Within r²SCAN, ZnSe (F-43m) with 6.25% of the Zn atoms replaced by Na (1.4×10²¹ cm⁻³) (r2SCAN cell size and shape kept as before doping, periodically spaced neutral dopants, local point group -43m) (remark: not checked against measurements) is found to have a mean bond distance between the sodium atom and its first neighbours of 2.663 Å, a displacement Δr of Na relative to the host lattice site of 0.00 Å and an avg. NN bond length of the replaced host atom (undoped) of 2.454 Å.